Simulation summary

[AM05+U] BaVO3 (barium vanadium oxide) (P21/m), on the lattice of SrVO3: net spin moment = 0.20 μ_B/atom